Crystal  Space group  System  Method  Remark  Electron effective mass [m_0]
triclinic Mg3ZnAl2P2N8  P1, #1  -  r2SCAN  -  0.37
monoclinic In2Ga2P3As  Pm, #6  biaxial ε_∥ = -0.75%, (001) plane  PBEsol  doubtful: the gap is so narrow that the bands may be inverted  0.05